Computed values

Calculations on the (100) surface of HfPtPd2 (I4/mmm) (7.9 Å film) with hybrid DFT (HSE06) (remark: doubtful: it includes the strain energy of another functional's geometry) yield an E_surf of 1.97 J m-2.
With DFT (r2SCAN), we obtain for the (11-20) surface of strontium titanium fluoride (SrTiF6) (R-3m, #166) (10.7 Å thick) an E_surf of 0.21 J m-2.
With MACE-MPA-0 (machine-learned potential), we obtain for the (100) surface of InGa4As2Sb3 (I-4m2, #119) (8.5 Å thick) an E_surf of 0.43 J m-2.
Calculations on the (11-20) surface of strontium indium oxide (Sr3InO) (P63/mmc, #194) (10.9 Å thick) with mBEEF (remark: doubtful: it includes the strain energy of another functional's geometry) yield an E_surf of 0.71 J m-2.
With PET-MAD-S 1.6 (machine-learned potential), we obtain for the (001) surface of WRh2 intermetallic (I41/amd, #141) (22.9 Å thick) an E_surf of 3.59 J m-2.
With PET-MAD-S 1.6 (machine-learned potential), we obtain for the (11-20) surface of Au2CuSn3 (P6322) (7.4 Å film) an E_surf of 0.71 J m-2.
With HISS, we obtain for the (100) surface of CrRu3 intermetallic (Imm2, #44) (4.0 Å thick) (remark: doubtful: it includes the strain energy of another functional's geometry) an E_surf of 3.12 J m-2.
With DFT (r2SCAN), we obtain for the (10-10) surface of Hf3Ti3GeSi2 (P-62m, #189) (12.1 Å thick) an E_surf of 2.55 J m-2.
With SevenNet-0 (machine-learned potential), we obtain for the (001) surface of Zr5Ni2 intermetallic (C2/c, #15) (9.3 Å thick) an E_surf of 1.66 J m-2.
With hybrid DFT (HSE06), we obtain for the (10-10) surface of Hf3RhCo2Al3 intermetallic (P-62m, #189) (11.9 Å thick) (remark: doubtful: it includes the strain energy of another functional's geometry) an E_surf of 2.32 J m-2.
With DFT (LDA), we obtain for the (10-10) surface of CaHgSn intermetallic (P63mc, #186) (4.2 Å thick) (remark: doubtful: it includes the strain energy of another functional's geometry) an E_surf of 0.97 J m-2.
With r²SCAN+SOC, we obtain for the (010) surface of Ru3GaAl2 intermetallic (Cmmm, #65) (12.6 Å thick) an E_surf of 2.51 J m-2.